Simulation summary

compound	space group	functional	total magnetic moment per atom [μB per atom]
FeNiSb6	Pn-3	r2SCAN	0.00